First-principles data

1. bare a-InGaZnO<sub>4</sub> surface, C atom (bonded to 3 H and Pt; one of 3 alike) of intact adsorbed Pt(MeCp)Me3, coverage = 0.86/nm2: r2SCAN ΔSCF on r2SCAN+rVV10 geometries (remark: its lab check passed, but had no case like this; one small patch, and a learned potential made the glass) BE(C 1s) relative to E<sub>vac</sub> of the surface prior to adsorption (single-line experimental calibration) 290.00 eV